{"compound": "CsKNa2Te2", "space_group": "C2/m", "system": "Hg substituting for Na, 1 in 8", "method": "DFT-HSE06", "remark": "doubtful", "total spin moment per cell [Bohr magnetons]": 0.500, "maximum local spin moment [Bohr magnetons]": 0.106}
{"compound": "rhombohedral FeBiO3", "space_group": "R3c", "system": "phosphorus replacing bismuth (P_Bi), 1/8 substitution", "method": "PBEsol+U", "total spin moment per cell [Bohr magnetons]": 0.000, "maximum local spin moment [Bohr magnetons]": 4.190}
{"compound": "Ir3FeHf4", "space_group": "I4/mmm", "system": "neutral iridium vacancy (V_Ir) (8-fold site), 32 atoms per supercell", "method": "r²SCAN+rVV10", "remark": "doubtful", "total spin moment per cell [Bohr magnetons]": 5.014}
{"compound": "V2Mg3O8", "space_group": "Cmce", "system": "ruthenium replacing vanadium (Ru_V), 1/4 substitution", "method": "mTASK", "total spin moment per cell [Bohr magnetons]": 1, "maximum local spin moment [Bohr magnetons]": 0.659}
{"compound": "GaIn2N3", "space_group": "P31m", "system": "neutral indium vacancy (V_In) (site 2 of 2), 36 atoms per supercell", "method": "DFT (LDA)", "remark": "doubtful: the moment doesn't fit the electron count, so bands are partly filled on this k-mesh", "total spin moment per cell [Bohr magnetons]": 2.847, "maximum local spin moment [Bohr magnetons]": 0.560}
{"compound": "Pb2AgLiCl6", "space_group": "R3", "system": "neutral silver-on-lead antisite (Ag_Pb) (site 1 of 2), 40 atoms per supercell", "method": "AM05", "total spin moment per cell [Bohr magnetons]": 0.925, "maximum local spin moment [Bohr magnetons]": 0.114}
{"compound": "ilmenite-type SnCaO3", "system": "titanium replacing calcium (Ti_Ca), 1/8 substitution", "method": "DFT-r2SCAN", "total spin moment per cell [Bohr magnetons]": 1.926}
{"compound": "sodalite-type Al6Ca4O13", "system": "arsenic replacing oxygen (As_O) (3-fold site), 1/26 substitution", "method": "DFT-PBEsol", "total spin moment per cell [Bohr magnetons]": 1, "maximum local spin moment [Bohr magnetons]": 0.383}
{"compound": "Zn2SiO4-V", "space_group": "Imma", "system": "Co substituting for Si, 1 in 4", "method": "r²SCAN+rVV10", "total spin moment per cell [Bohr magnetons]": 5, "maximum local spin moment [Bohr magnetons]": 3.020}
{"compound": "TiBaO3", "space_group": "Pm", "system": "neutral oxygen vacancy (V_O) (next to 2 Ti), 30 atoms per supercell", "method": "DFT-r2SCAN", "total spin moment per cell [Bohr magnetons]": 1.974, "maximum local spin moment [Bohr magnetons]": 0.323}
{"compound": "CrCoCu2O4", "space_group": "C2/m", "system": "fluorine replacing oxygen (F_O) (next to 3 Co and 1 Cu), 1/16 substitution", "method": "optB88-vdW", "total spin moment per cell [Bohr magnetons]": 1, "maximum local spin moment [Bohr magnetons]": 2.620}
{"compound": "Cu4Tl3NaTe2O12", "space_group": "C2/m", "system": "silver replacing copper (Ag_Cu), 1/8 substitution", "method": "PBE0", "remark": "not the ground state; doubtful: the cells may be in different spin or electronic states, so their differences needn't come from the stated change", "total spin moment per cell [Bohr magnetons]": 6}
{"compound": "Ti3La4O12", "space_group": "R-3", "system": "silver replacing titanium (Ag_Ti) (site 2 of 2), 1/6 substitution", "method": "DFT-PBEsol", "total spin moment per cell [Bohr magnetons]": 1, "maximum local spin moment [Bohr magnetons]": 0.355}
{"compound": "SeS", "space_group": "P2_12_12_1", "system": "nitrogen replacing sulfur (N_S) (site 2 of 2), 1/16 substitution", "method": "vdW-DF-C09", "total spin moment per cell [Bohr magnetons]": 1, "maximum local spin moment [Bohr magnetons]": 0.340}
{"compound": "SnMn2S4", "space_group": "Cmmm", "system": "nitrogen replacing sulfur (N_S) (5-fold site), 1/16 substitution", "method": "BLYP", "remark": "doubtful", "total spin moment per cell [Bohr magnetons]": 0.073, "maximum local spin moment [Bohr magnetons]": 4.261}
{"compound": "CdHgS2", "space_group": "R-3m", "system": "Au substituting for Hg, 1 in 7", "method": "LAK", "remark": "doubtful", "total spin moment per cell [Bohr magnetons]": 0.333, "maximum local spin moment [Bohr magnetons]": 0.044}